DFT results

* He/h-BN (one atom on a pristine free-standing monolayer): transition-state theory on HSE06-D3(BJ) on r²SCAN+rVV10 geometries (remark: not checked against measurements; rough, by a factor of ten or more; no tunnelling) base-10 logarithm of the membrane-crossing rate per opening in s⁻¹ from the gas phase at 1 bar and 25 °C -150.5, base-10 logarithm of the membrane-crossing rate per opening in s⁻¹ from the gas phase at 1 bar and 400 °C -63.1